DFT results

crystal & space group & functional & density of states within about 0.2 eV of the Fermi level [states/eV per atom] \\
\hline
Ga1 Ge1 La2 Zn2 & P$\bar{6}$m2, #187 & vdW-DF2 & 1.013 \\